1. Ac2AlInTe4 [Pm]: TM me* 0.31 m₀
2. Sr3AsIBr2 [P4/mmm]: MS-B86bl me* 0.39 m₀
3. Rb2PtO2 [Immm]: DFT (r2SCAN) me* 1.68 m₀
4. ZrIrSb [F-43m]: MN12-L me* 2.67 m₀
5. GeSSe [I212121]: DFT (r2SCAN) me* 0.71 m₀
6. CaZn2WO6 [R3]: r²SCAN+D3(BJ) (remark: doubtful) me* 1.63 m₀
7. ordered BaSe0.25Te0.75 [Pmmm]: DFT (PBEsol) (remark: doubtful) me* 0.36 m₀
8. CsRbNaAlH6 [F-43m]: LAK me* 0.40 m₀
9. Cs2Al2As2S [C2/m]: DFT (r2SCAN) (remark: doubtful: two programs disagree under PBEsol) me* 0.37 m₀
10. K2SF6 [Fm-3m]: DFT (r2SCAN) me* 1.38 m₀
11. Pb2AlNbO6 [Fm-3m]: r²SCAN+rVV10 (remark: doubtful) me* 0.66 m₀
12. Hf4Ir4BiSb3 [P-43m]: r²SCAN+rVV10 me* 0.15 m₀